HSE gives Y₂HfO₅ (space group Pnma, no. 62) a calculated E_g of 5.3 eV.